First-principles data

Task: estimate the optB86b-vdW result for a sheet of ZrS2 (R-3m) (5 layers).
Answer: CBM depth below vacuum 5.62 eV

Task: estimate the GAM result for the (100) surface of Ga2Al3As3Sb2 (I-4m2) (6.2 Å film).
Answer: CBM depth below vacuum 4.55 eV